First-principles data

Zr2HgN in No. 63 | HISS | calculated electronic band gap 0.00 eV